First-principles data

formula & case & method & remark & result \\
\hline
amorphous HfO2 with 6.7 OH per nm² & full inhibitor layer of ethanol (bound by EtOH + OH* → C2H5O* + H2O), 1.19 nm² cell, 5.9 molecules per nm² & r²SCAN+rVV10 & one patch of a glass that a learned potential made & mean d(O-Hf) of the bonds to the surface 2.14 angstrom; mean Q$_{Bader}$ of a molecule's largest adsorbed fragment -0.69 e; difference in cell dipole moment, inhibited minus uninhibited surface (positive if its positive end points outward) 0.28 e Å \\
wurtzite-structure (B4) CoO(0001) with 5.7 bridging OH per nm², standing in for the native oxide of cobalt & MoO2Cl2 adsorbed, 1.40 nm² cell, gas at 10 Pa & transition-state theory on HSE06-D3(BJ)//r²SCAN+rVV10 & not checked against measurements; includes a rearrangement of the surface & lg θ$_{eq}$ for molecular adsorption at 250 °C, with no reactions considered 0.0 \\